{"compound": "α-cristobalite SiO2(101) slab bearing 4.9 single silanols (≡Si-OH) per square nanometer of surface", "system": "band of the symmetric Ru-C stretch of CH bonded to two C and Ru (one mode per cell) at the reacting site before the step O-Ru(C5H5)* + HCOOH → O-Ru(O2CH)* + CpH (earlier: RuCp2 binds at O-H and loses Cp as CpH), slab model with a cell area of 1.6 nm²", "method": "rev-vdW-DF2", "remark": "such values missed their lab check in r2SCAN+rVV10; less sure, as it couples to atoms that were held", "harmonic wavenumber [cm-1]": 421}